Calculated properties

KPb$_{2}$O$_{6}$I (Fm$\bar{3}$m) by optB88-vdW => electron effective mass m* 0.40 m0